aqueous-phase [Au(C2H3N3)2(H2O)2]3+, square planar, singlet, ligand bound by 2 ring N, protonated at ring N ×2; ligand, in any protonation state: 1,2,4-triazole by ωB97M-V/SMD//B3LYP-D4 with no outer waters => intrinsic atomic orbital charge on Au 1.52 e, mean intrinsic atomic orbital charge per 1,2,4-triazole ligand 0.48 e, mean intrinsic atomic orbital charge per water ligand 0.26 e, intrinsic atomic orbital charge on the most positive H 0.475 e
[Au(C10H13N2O8)(OH)]³⁻ anion in water, linear, singlet, ligand bound by 1 carboxyl O, protonated at amine N; ligand, in any protonation state: ethylenediaminetetraacetate by ωB97M-V/SMD//B3LYP-D4 with no outer waters => intrinsic atomic orbital charge on Au 0.46 e, intrinsic atomic orbital charge on the ethylenediaminetetraacetate ligand -2.76 e, intrinsic atomic orbital charge on the hydroxide ligand -0.70 e, intrinsic atomic orbital charge on the most positive H 0.378 e